DFT results

Q: What does DFT (PBE) give for BaHfO6PbZr (Pmmm) (remark: doubtful: it includes the strain energy of another functional's geometry)?
A: The mixing enthalpy with respect to P4/mmm BaPbHf2O6 and P4/mmm BaPbZr2O6 is 0.279 meV/atom.